## GaAlAsSb (P3m1), (11-20) surface, 8.3 Å film
LDA results
ionization potential: 5.25 eV

## orthorhombic lead bromide (Pnma), nanosheet, 3 layers thick
LDA results
ionization potential: 7.05 eV